DFT results

r2SCAN+rVV10 predicts that the reaction [C5H7O2]* + Ru(tmm)(CO)3 → [C5H7O2]Ru(tmm)(CO)2* + CO (Ru(tmm)(CO)3 = tricarbonyl(trimethylenemethane)ruthenium) at a full inhibitor layer of acetylacetone (enol) (bound by Hacac → C5H7O2* + ½ H2; 2.4 per nm²) on Pt(111) (clean surface) (lateral cell area: 1.67 nm²) (remark: an unconfirmed saddle) has a Bader charge of the reacting O atom at the transition state of -1.21 e, a Bader charge of the reacting Ru atom at the transition state of 0.88 e and a Bader charge of the reacting C atom at the transition state of 1.13 e.